Calculated properties

formula & space group & system & theory & remark & result \\
\hline
YbPtGe & Pnma & (001) surface, 11.2 Å film & HSE06 & doubtful: it includes the strain energy of another functional's geometry & surface energy per unit area 1.23 J/m^2 \\
Zn2CaSr3 & P4/mmm & neutral Ca-site vacancy, 24-atom supercell & EV93 & - & average DOS within approximately ±0.4 eV of the Fermi level 0.917 states/eV per atom \\
Pd6FeY & P4/mmm & neutral Y-site vacancy, 32-atom supercell & PBEsol & - & average DOS within approximately ±0.4 eV of the Fermi level 0.867 states/eV per atom; spin polarization near the Fermi level -15.80 %; total magnetization of the cell 16.99 Bohr magnetons; maximum spin magnetic moment on a single atom 3.367 Bohr magnetons \\
Ca5As4P4 & C2/m & Bi substitutional on As, 1 out of 8 & r2SCAN50 & - & calculated largest spacing between adjacent energy levels near the Fermi level 3.578 eV; calculated occupied-unoccupied gap 3.578 eV \\
Cu5Ni2Co3 & P3m1 & Pd substitutional on Cu (site 2 of 5), with 20% palladium & r²SCAN & - & average DOS within approximately ±0.4 eV of the Fermi level 0.665 states/eV per atom; spin polarization near the Fermi level -53.60 %; total magnetization of the cell 7.181 Bohr magnetons; maximum spin magnetic moment on a single atom 2.060 Bohr magnetons \\
TlLi2I3 & P-4m2 & - & r²SCAN & - & lattice constant a 4.367 Å; length of lattice vector c 10.91 Å \\
In7Mg & Fm-3m & Al substitutional on Mg, 1 out of 4 & HSE06 & - & energy of substitution 0.83 eV \\
MoWMg2O6 & R3 & Ca substitutional on Mg (site 1 of 2), 1 out of 8 & r²SCAN & doubtful: the average over energy may be far from the value at the Fermi level itself, and can even change the other way & average DOS within approximately ±0.4 eV of the Fermi level 0.215 states/eV per atom \\